transition state of the gas-phase abstraction Ti(N(CH3)2)2Cl2 + H → Ti(CH3NCH2)(N(CH3)2)Cl2 + H2, doublet PES
functional: ωB97X-D3(BJ)
C-H distance (breaking bond): 1.26 Å
C-H Mayer bond order (breaking bond): 0.60
H-H distance (forming bond): 1.05 Å
H-H Mayer bond order (forming bond): 0.37

ordered ZnSe₀.₂₅S₀.₇₅ (P-43m), N-on-S substitution (N_S), ordered phase of the alloy
functional: DD-RSH-CAM
remark: this method missed its lab check
lowest stable charge: -1 e